- tetragonal Zr-Pd-In compound ZrPd6In (No. 123): r²SCAN ρ_ph(300 K) in the ab plane 7.098 micro-ohm cm, ρ_c (phonon-limited, 300 K) 11.89 micro-ohm cm, electron-phonon coupling strength λ 0.083, electronic mean free path ℓ at 300 K 35.88 nm
- rhombohedral Y2CrN (yttrium chromium nitride) (No. 166), +3% isotropic strain within the (0001) plane: MS-B86bl total magnetic moment per atom 0.82 μB/atom
- orthorhombic LaAuZn2Si (lanthanum gold zinc silicide) (No. 44): PBEsol (remark: without LO-TO splitting) highest optical phonon frequency at Γ 316 cm⁻¹
- trigonal ordered Ta0.5Nb0.5Mo2 (No. 164): PBEsol lowest zone-center optical phonon frequency (negative if imaginary) 160.6 cm⁻¹, ρ_ph(300 K) in the ab plane 4.489 micro-ohm cm, ρ_c (phonon-limited, 300 K) 4.569 micro-ohm cm, electron-phonon coupling strength λ 0.262, electronic mean free path ℓ at 300 K 17.35 nm
- trigonal Cd2ZnF6 (cadmium zinc fluoride) (No. 164): DD-PBE0 calculated E_g 6.58 eV
- CuIn (P63/mmc), +1.5% uniaxial strain along [1-100]: PBEsol volume per atom 18.3 Å3/atom
- tetragonal AgZnAsO4 (No. 82), ε_biax = +1.5% in the (001) plane, all other strains zero: r²SCAN lowest zone-center optical phonon frequency (negative if imaginary) 49.97 cm⁻¹, mean high-frequency relative permittivity 3.407, direction-averaged n(0) 1.846, birefringence (n_e − n_o) -0.065
- orthorhombic Os-Cu compound OsCu5 (No. 65), at the lattice parameters of OsPt5: r2SCAN+rVV10 DOS within ~0.2 eV of E_F 0.830 states/eV per atom
- B1 BaO, +0.5% isotropic strain within the (001) plane: LDA E_strain 0.477 meV per atom, average in-plane stress (tensile positive) 0.856 GPa
- RbKNaTaSe4 (I-4): r²SCAN density 3.881 g/cm^3, average nearest-neighbor distance ⟨d_NN⟩ 2.719 Å, a-axis length 7.897 Å, lattice parameter c 8.844 Å, average distance from Na to its 4 nearest neighbors 2.861 Å, average distance from K to its 4 nearest neighbors 3.208 Å
- trigonal MgZn5Se4Te2 (No. 157): r²SCAN orientationally averaged effective hole mass (harmonic average) 0.326 mₑ
- trigonal TiAs2O6F2 (No. 164): r2SCAN+D3(BJ) formation energy per atom -2.05 eV atom⁻¹
- orthorhombic Ti2AlSiGe (No. 44): PBEsol (remark: without LO-TO splitting) highest optical phonon frequency at Γ 455 cm⁻¹
- orthorhombic NaBiHf2O6 (sodium bismuth hafnium oxide) (No. 44), under uniaxial strain of -2% in the [001] direction: HSE06 distance from Bi to its farthest first-shell neighbor 2.517 Å, strain averaged over the two transverse directions 0.579 %
- rhombohedral Al2ZrN2 (aluminum zirconium nitride) (No. 166): rVV10 compression modulus 158 GPa
- tetragonal Hf-Rh-Pt compound Hf3Rh2Pt (No. 123): r²SCAN direction-averaged Drude plasma frequency 6.285 eV, basal-plane Drude plasma energy ħω_p 6.593 eV, c-axis Drude plasma frequency 5.620 eV, direction-averaged resistivity scaling figure of merit (ρ_0λ) 7.401 10⁻¹⁶ Ω m², in-plane ρ_0 × λ (⊥ c) 6.733 10⁻¹⁶ Ω m², ρλ figure of merit for c-axis transport 9.233 10⁻¹⁶ Ω m²
- monoclinic AsSeCl (No. 12), under an applied pressure of 1 GPa: HSE06+D3(BJ) volume per atom 22.8 Å3/atom
- tetragonal LaPtSi (lanthanum platinum silicide) (No. 109): r²SCAN DOS within ~0.2 eV of E_F 0.607 states/eV per atom
- rhombohedral ordered In0.6Al0.4Sb0.6As0.4 (No. 160), under an applied pressure of 1.5 GPa: LDA volume per atom 28.3 Å3/atom
- tetragonal LaCoGe3 (lanthanum cobalt germanide) (No. 107): PBEsol DOS within ~0.2 eV of E_F 0.377 states/eV per atom
- half-Heusler YPdSb, ε_biax = -3.6% in the (001) plane, all other strains zero: PBEsol calculated smallest direct gap 1.163 eV
- rhombohedral Nb-V-Al compound Nb2V3Al (No. 166), -2.4% isotropic strain within the (11-20) plane: PET-OMAD-S (machine-learned potential) E_strain 12.21 meV per atom, average in-plane stress (tensile positive) -5.685 GPa
- hexagonal CsSrCO3F (No. 187): SevenNet-0 (machine-learned potential) (remark: without LO-TO splitting) highest optical phonon frequency at Γ 1394 cm⁻¹
- monoclinic Ta-V-Co-Ru compound Ta2VCo2Ru (No. 12): MACE-MPA-0 (machine-learned potential) volume per atom 14.0 Å3/atom